gaseous TaF(OH)4; PBE0-D3(BJ); d(Ta-F), centre to ligand 1.933 Å; minimum Ta-O distance from the central atom to a ligand 1.861 Å; largest Ta-O separation between central Ta and a ligand O 1.902 Å; intrinsic atomic orbital charge on the central Ta 1.98 e; central-atom Ta charge from Bader charge analysis 3.10 e
gaseous TaF2(OH)⁺, doublet, cation of: difluoro(hydroxo)tantalum; ωB97X-D3(BJ); central atom–ligand distance d(Ta–F) 1.822 Å; tantalum–oxygen distance 1.804 Å; angle between two Ta–F bonds 122 °; F–Ta–O interatomic angle 119 °
transition state of the gas-phase ligand exchange TaF5 + SiH3N(CH3)2 → Ta(N(CH3)2)F4 + SiH3F, S = 0 pathway; ωB97X-D3(BJ); interatomic distance R(Ta-F) of the cleaving bond 2.21 Å; MBO of the breaking Ta–F bond 0.31; interatomic distance R(Si-N) of the cleaving bond 2.35 Å; MBO of the breaking Si–N bond 0.32; length of the developing tantalum–nitrogen bond 2.07 Å; MBO of the forming Ta–N bond 0.82
gas-phase adduct of TaF5 with N2H4 preceding protonolysis to Ta(NH2NH)F4 and HF, in the singlet electronic state; ωB97X-D3(BJ); interatomic distance R(Ta-F) for the bond cleaved during the reaction 1.90 Å; Ta-F Mayer bond order (bond broken by the reaction) 0.97; interatomic distance R(H-N) for the bond cleaved during the reaction 1.02 Å; H-N Mayer bond order (bond broken by the reaction) 0.98; tantalum–nitrogen distance for the bond that the reaction forms 2.30 Å; Ta-N MBO (bond formed on reaction) 0.51
the reactant complex of the gas-phase protolysis TaF5 + (CH3)2NNH2 → Ta(CH3N(CH3)NH)F4 + HF, singlet; ωB97X-D3(BJ); interatomic distance R(Ta-F) for the bond cleaved during the reaction 1.90 Å; Ta-F Mayer bond order (bond broken by the reaction) 0.95; interatomic distance R(H-N) for the bond cleaved during the reaction 1.02 Å; H-N Mayer bond order (bond broken by the reaction) 0.97; tantalum–nitrogen distance for the bond that the reaction forms 2.34 Å; Ta-N MBO (bond formed on reaction) 0.48
gaseous TaF2Cl3⁺, doublet, cation of: trichlorodifluorotantalum; ωB97X-D3(BJ); central atom–ligand distance d(Ta–F) 1.819 Å; minimum center–ligand bond length r(Ta–Cl) 2.195 Å; largest Ta–Cl separation between centre and ligand 2.390 Å; smallest ∠(Cl–Ta–Cl) 65 °; ∠(Cl–Ta–Cl)_max 107 °; smallest Cl–Ta–F bond angle 89 °
vapor-phase ligand metathesis of TaF5 with Si2H6 giving TaHF4 and SiH3SiH2F; ωB97X-D3(BJ); Ta–F interatomic distance for the bond that reacts in the first reactant 1.85 Å; first-reactant Mayer bond order for the Ta–F bond that undergoes reaction 1.07; first reactant's Hirshfeld charge on tantalum 1.04 e; Si–H bond length (reacting bond, second reactant) 1.49 Å; Mayer bond order of the second reactant's reacting silicon–hydrogen bond 0.95; reaction-site Si charge in the second reactant from Hirshfeld population analysis 0.2 e
gaseous TaF2(NH2)⁻, doublet, anion of: amidodifluorotantalum; ωB97X-D3(BJ); central atom–ligand distance d(Ta–F) 1.920 Å; tantalum–nitrogen distance 2.004 Å; angle between two Ta–F bonds 141 °; F–Ta–N interatomic angle 110 °
transition state for the gas-phase silylation reaction TaF5 + Si2H6 → Ta(SiH3)F4 + SiH3F, S = 0 pathway; ωB97X-D3(BJ); interatomic distance R(Ta-F) of the cleaving bond 2.19 Å; MBO of the breaking Ta–F bond 0.33; interatomic distance of the Si–Si bond undergoing cleavage 2.57 Å; Mayer bond order for the silicon–silicon bond being cleaved 0.55; length of the developing tantalum–silicon bond 2.62 Å; MBO of the forming Ta–Si bond 0.67